Simulation summary

anatase TiO2:Ta,Li (3 Ta and 1 Li at Ti sites, 16-formula-unit cell), lowest-energy atomic arrangement found, Pmm2 after optimization at zero stress; r2SCAN+rVV10 (remark: not checked against measurements); share of O in the valence band edge: 0.97; share of Ti in the conduction band edge: 0.89; share of Ta in the conduction band edge: 0.08
180° domain wall on (110) in tetragonal PbTiO3 containing an O vacancy, SrTiO3-clamped a and b axes, net charge +2 on the defect, crystal coordinates (0.5, 0.5, 0) in the non-polar parent cell, defect density on the wall 1 per 91 Å²; PBEsol on r2SCAN+rVV10 geometries (remark: not checked against measurements; uncorrected for its images' field, which can attract the wall); binding energy to the wall (positive if they attract): 0.246 eV; size of its energy difference between the two domains: 0.001 eV
H atom transfer from adsorbed CH3NH to the Al-terminated NiAl(100) surface, leaving CH3N*; rev-vdW-DF2 (remark: this method missed its lab check); activation barrier from the adsorbed reactant: 1.17 eV
monoclinic ZrO2 (P21/c, no. 14), C interstitial, μ_tot(q = -1) = 1 μB, μ_tot(q = -2) = 0 μB, q = -2 in a metastable atomic configuration; DD-r2SCAN + one-dimensional multiphonon theory with HSE06 coupling (remark: one charge is never the lowest (negative U); such values missed their lab check badly, and real capture can be far faster); direct multiphonon capture cross-section at 300 K (electron capture at charge -1): 3.2e-18 cm²
amorphous In-Ga-O with In:Ga = 1:5, Ga atom (bonded to 4 O; 3.60 Å from the defect) at an O vacancy (charge 0; the missing O was bonded to 1 In and 2 Ga; nearest metals Ga at 1.5 Å, Ga at 1.7 Å, In at 2.2 Å, Ga at 3.5 Å and Ga at 3.6 Å); LAK on r2SCAN geometries (remark: such values missed their lab check; a learned potential made the glass); quadrupole coupling C_Q of ⁷¹Ga: 29.8 MHz
wurtzite ZnO (P63mc), Ag on Zn's site next to Li on Zn's site, charge -1, spin 1/2, about Cs symmetry, nucleus: O with 2 Zn at 1.92 Å, 1 Ag at 2.02 Å and 1 Li at 2.09 Å, 2.02 Å from the atom with the most spin; HSE06; principal ¹⁷O hyperfine value (smallest in size): 15.3 MHz; principal ¹⁷O hyperfine value (middle in size): 15.8 MHz; principal ¹⁷O hyperfine value (largest in size): -112 MHz; core-polarization part of the isotropic ¹⁷O hyperfine coupling: 36.4 MHz
substrate-free film of 5 cation planes cleaved parallel to (111) from a rhombohedral HfO2 crystal (R3), indexed on a 5.1 × 5.1 × 5.1 Å cell, with 2 × (O replaced by 2 F) on each face per 44 Å² cell, faces named by its polarization as cut; r2SCAN+rVV10 (remark: not checked against measurements; the film left that phase as it relaxed, and what it became depends on the search; the k-mesh can miss a band edge); ionisation energy (polarization's positive face): 9.46 eV; ionisation energy (polarization's negative face): 9.46 eV; electron affinity (polarization's positive face): 4.03 eV; electron affinity (polarization's negative face): 4.03 eV; theoretical band gap (counting any surface states): 5.43 eV
amorphous In-Zn-O with In:Zn = 1:2, O atom (bonded to 2 In and 2 Zn; 3.00 Å from the defect) at interstitial H (charge -1; as H on metal; nearest metals Zn at 1.7 Å, Zn at 1.8 Å, In at 2.9 Å, Zn at 3.0 Å and Zn at 3.2 Å); r2SCAN (remark: such values missed their lab check; a learned potential made the glass; usually not the lowest form at this charge); quadrupole coupling C_Q of ¹⁷O: 2.26 MHz; field-gradient asymmetry η: 0.88
H-terminated Si(100)-(2×1), one H per dimer atom, etch step (*Si)2(*SiH)SiF + HF(g) + H2O(g) → (*Si)2SiF2 + *SiH2 + H2O(g) (HF breaking the Si-Si dimer bond, with H2O as the proton's relay), in-plane supercell area: 1.18 nm2; transition-state theory on ωB97M-V//r2SCAN+rVV10 (remark: r2SCAN+rVV10 missed its lab check on barriers); log10 of the rate constant of crossing the barrier in s⁻¹ (from the adsorbed state, 25 °C): -8.0; log10 of the rate constant of crossing the barrier in s⁻¹ (from the adsorbed state, 250 °C): 0.3
polar orthorhombic HfO2 (space group 29) with a cation-site Ce fraction of 12.5%, epitaxially strained to the (001) plane of the polar phase at +2% biaxial strain, in its own lowest-energy orientation, single Hf28Ce4O64 SQS; LDA (remark: not checked against measurements); shortest edge of the pseudocubic cell: 4.966 Å; middle edge of the pseudocubic cell: 5.133 Å; longest edge of the pseudocubic cell: 5.322 Å
amorphous InGaZnO_x (In/Ga/Zn molar ratio 4/1/1), O atom (bonded to 3 In; to 3 In and 1 Zn without the defect; 2.78 Å from the defect) at an O vacancy with one H 2.9 Å away (charge -1; as H on metal; the missing O was bonded to 3 In and 1 Zn; the metals nearest to the vacant site are In at 1.9 Å, In at 2.1 Å, Zn at 2.2 Å, In at 2.2 Å and In at 3.6 Å); LAK on r2SCAN geometries (remark: such values missed their lab check; a learned potential made the glass; it may ionize in a larger cell; metals trap two of the electrons, and in HSE06 such forms are almost never as stable as charge +1); quadrupole coupling C_Q of ¹⁷O: 4.05 MHz
amorphous Ga-Zn-O with Ga:Zn = 1:5, Zn atom (neighbours O at 1.96, 1.98 and 1.99 Å; H at 1.67 Å; nearest metal Zn at 2.96 Å; 1.67 Å from the defect) at interstitial H (charge -1; as H on metal; nearest metals Zn at 1.7 Å, Zn at 1.8 Å, Zn at 2.9 Å, Zn at 3.0 Å and Ga at 3.1 Å); HSE06 on r2SCAN geometries (remark: such values missed their lab check; a learned potential made the glass; usually not the lowest form at this charge); quadrupole coupling C_Q of ⁶⁷Zn: 15.0 MHz; field-gradient asymmetry η: 0.16
OH* on Ir(111) at an acac precoverage of 3.1 nm⁻², 1.61 nm² cell, acac: acetylacetonate; optB88-vdW//rev-vdW-DF2 (remark: the same calculation in rev-vdW-DF2 missed its lab check on clean surfaces; the layer rearranges into a lower form than its reference; an adsorbed state may be short-lived; the layer has a lower arrangement that the search missed; the search may have missed a lower arrangement of the layer; the clean surface's cell may differ in width); change in adsorption energy from the clean surface (positive if weaker): -0.02 eV
amorphous Ga-Zn-O with Ga:Zn = 1:1, O atom (bonded to 2 Ga and 1 Zn; 2.50 Å from the defect) at interstitial H (charge +1; as a hydroxyl; nearest metals Ga at 2.3 Å, Zn at 2.4 Å, Zn at 2.5 Å, Ga at 2.7 Å and Ga at 2.8 Å); LAK on r2SCAN geometries (remark: such values missed their lab check; a learned potential made the glass); quadrupole coupling C_Q of ¹⁷O: 4.12 MHz
the reaction MoOCl3* → MoOCl2* + Cl* on Mo(110) precovered with 10.7 NH per nm², 1.12 nm² cell; rev-vdW-DF2 (remark: this method missed its lab check on clean surfaces' barriers; the layer rearranges into a higher form than its reference, and a lower one may exist; it may split as it lands); activation barrier from the adsorbed reactant: 0.32 eV
GaAs, O–Si complex (O_As–Si_Ga), energetically preferred configuration in each charge state; DD-r2SCAN; lowest principal value of the elastic dipole (positive if it expands the crystal) (charge 0): -16.6 eV; middle principal value of the elastic dipole (positive if it expands the crystal) (charge 0): -13.5 eV; highest principal value of the elastic dipole (positive if it expands the crystal) (charge 0): 0.1 eV
bare rutile SnO2(110), ordered monolayer of the phosphonic acid C12H27O3P (R-PO(OH)2 → RPO3H* + H*, R = dodecyl, H* on a surface anion); BEEF-vdW on rev-vdW-DF2 geometries (remark: not checked against measurements; sensitive to the slab's thickness; a small difference, which magnifies errors; at one density or more, a proton has passed between the heads, so the equation gives their average form; at one density or more, protons moved, so the layer isn't quite the equation's product); reaction energy per added molecule (on going from 2.33 to 3.11 per nm², negative if favourable): -2.4 eV
gaseous Hf(NMe2)3(OSiH3), name: tris(dimethylamido)(siloxo)hafnium; ωB97M-V//ωB97X-D3(BJ); N 2p share of the orbital emptied by vertical ionization: 68 %; H 1s share of the orbital emptied by vertical ionization: 18 %; Hf 5d share of the orbital emptied by vertical ionization: 7 %; root-mean-square radius of the orbital emptied by vertical ionization: 1.6 Å
amorphous InGaZnO_x (In/Ga/Zn molar ratio 2/3/1), H atom (of a hydroxyl; nearest O at 0.972 and 2.21 Å; its O has Ga at 2.01 Å (which has 5 O), In at 2.18 Å (6 O), In at 2.38 Å (6 O)) at interstitial H (charge +1; as a hydroxyl; nearest metals Ga at 2.5 Å, In at 2.6 Å, In at 2.8 Å, In at 2.8 Å and In at 3.1 Å); LAK on r2SCAN geometries (remark: such values missed their lab check, which had only other elements; a learned potential made the glass); quadrupole coupling C_Q of ²H: 0.276 MHz; field-gradient asymmetry η: 0.09
the aqueous cleavage of the Si-O bond of Si(CH3)2(OH)-OH (a cluster model of a low-k organosilicate) by water, 3 further explicit waters, in pure water, associative path; ωB97M-V/SMD//B3LYP-D4 (remark: this method missed its lab check); Gibbs energy barrier at 25 °C (largest rise from the reactants or any minimum reached first): 136.8 kJ/mol; log10 of the Eyring rate per bond in s⁻¹ (25 °C, in pure water): -11.2
Sr/W co-substituted Pca2₁ ZrO2 (Sr on 6.25% of cation sites, W on 6.25% of cation sites), σ = 0, Zr28Sr2W2O64 SQS (one configuration), monodomain, direction 1 = longest axis, direction 3 = +P defined from the fluorite structure; r2SCAN+rVV10 (remark: not checked against measurements); piezoelectric constant e33: -2.12 C/m²; piezoelectric constant e31: -2.40 C/m²; piezoelectric constant e32: -2.08 C/m²; piezoelectric constant e15: -0.29 C/m²; piezoelectric constant e24: 0.80 C/m²
amorphous Ga-Zn-O with Ga:Zn = 5:1, O atom (neighbours Ga at 1.89 Å (which has 4 O), Ga at 1.93 Å (4 O), Ga at 1.94 Å (4 O); 2.22 Å from the defect) at an O vacancy (charge +2; the missing O was bonded to 3 Ga; nearest metals Ga at 2.2 Å, Ga at 2.3 Å, Ga at 2.4 Å, Ga at 2.9 Å and Ga at 3.3 Å), 1 eV broadening applied, energy calibrant: measured ZnO peak; r2SCAN with a full core hole (remark: not checked against measurements; a learned potential made the glass); peak cross-section of the O K-edge absorption (1st of 3 peaks): 1.58 Mb; peak cross-section of the O K-edge absorption (2nd of 3 peaks): 0.84 Mb; peak cross-section of the O K-edge absorption (3rd of 3 peaks): 0.40 Mb
Q³ α-cristobalite SiO2(101) surface (4.9 SiOH nm⁻²), band of the Mo-Cl stretch of Cl bonded to Mo (one mode per cell) at the reacting site after the step O-MoCl4* + BEt3 → O-MoEtCl3* + BEt2Cl (earlier: MoCl5 binds at O-H and loses Cl as HCl), slab model with a cell area of 1.6 nm²; r2SCAN+rVV10 (remark: such values missed their lab check in r2SCAN+rVV10; the product may have lower forms; less sure, as it couples to atoms that were held); harmonic wavenumber: 335 cm-1; harmonic wavenumber with D in place of H: 328 cm-1
SiH3N(CH3)2* → SiH2N(CH3)2* + H* step on RhSi(011) with Si termination, MnP prototype, axes b < a < c, and 10.1 F per nm² preadsorbed, periodic surface cell of 1.58 square nanometres; r2SCAN+rVV10//rev-vdW-DF2 (remark: the same calculation in rev-vdW-DF2 missed its lab check on clean surfaces' barriers; the layer has a lower arrangement that the search missed; the surface itself rearranges; counts from the reactant's rearranged layer; may include a further rebuilding of the surface; any barrier to entering the layer is left out); energy of the transition state relative to the gas-phase reactant: -0.83 eV
the gas-phase ion-pair formation e⁻ + MnCp(CO)(PH3) → MnCp(CO)⁻ + PH3⁺ + e⁻; r2SCAN-D4//ωB97X-D3(BJ) (remark: not checked against measurements; a ground state's spin is unsure); thermochemical threshold energy at 0 K: 9.85 eV
amorphous In-Zn-O with In:Zn = 1:5, O atom (bonded to 1 In and 3 Zn at 1.97 to 2.21 Å), pristine structure from quench run 4; r2SCAN (remark: such values missed their lab check; a learned potential made the glass); quadrupole coupling C_Q of ¹⁷O: -2.29 MHz; field-gradient asymmetry η: 0.49
Ta diffusion along the Σ13 (31-40)[0001] symmetric tilt grain boundary in hcp Ru; r2SCAN (remark: this method missed its lab check); segregation energy from its most stable site in bulk Ru (negative if bound): -0.89 eV
reaction of H2O2 with SiH(OH)2(NHSiH3) in water to give SiH3(NH2) and SiH(OH)2(OOH), 1 M undissociated species in pure water, implicit solvent only; LC-ωPBE-D3(BJ)/SMD//B3LYP-D4 (remark: checked against only a few measurements); Gibbs energy of reaction at 25 °C: -8.0 kJ/mol
gas-phase abstraction Ru(EtCp)(dmpd) + F → Ru(cyclo[C(CH2CH2)CHCHCHCH])(dmpd) + HF, dmpd: 2,4-dimethylpentadienyl; collision theory for hard spheres 5 Å across (remark: not checked against measurements; no saddle was found, and the real rate may be far lower; the pair may be trapped as a complex); log10 of an upper bound on the rate constant in cm³ molecule⁻¹ s⁻¹ (100 °C, high-pressure limit): -9.3; log10 of an upper bound on the rate constant in cm³ molecule⁻¹ s⁻¹ (200 °C, high-pressure limit): -9.2; log10 of an upper bound on the rate constant in cm³ molecule⁻¹ s⁻¹ (300 °C, high-pressure limit): -9.2; log10 of an upper bound on the rate constant in cm³ molecule⁻¹ s⁻¹ (400 °C, high-pressure limit): -9.2
rutile TiO2 (P42/mnm), Pt on Ti's site, net spin 1 μB at charge -1 and 0 μB at charge -2; r2SCAN (remark: the spin is unsure; depends on the cell's size; the host also self-traps holes; such barriers missed their lab check, and real ones can be far lower); classical capture barrier from the configuration-coordinate curves (hole capture at charge -2): 2.06 eV
interstitial Sn in organosilicate glass (SiCOH) with a methyl-to-Si ratio of 1, net charge 0, mean of the cells; r2SCAN (remark: not checked against measurements; the glass is a bond-switching model; a lower path may be missing); barrier to migrate 10 Å from its lowest site: 2.23 eV
amorphous InGaZnO4 of low density (4.75 g/cm³), O atom (bonded to 1 In, 2 Ga and 1 Zn; to 1 In and 2 Ga without the defect; 2.68 Å from the defect) at an O vacancy (charge +2; the missing O was bonded to 2 Ga and 2 Zn; nearest metals Ga at 1.7 Å, Zn at 2.1 Å, Ga at 2.5 Å, Zn at 2.7 Å and Ga at 3.1 Å); HSE06 on r2SCAN geometries (remark: such values missed their lab check; a learned potential made the glass; includes a lasting rearrangement of the glass); quadrupole coupling C_Q of ¹⁷O: 5.20 MHz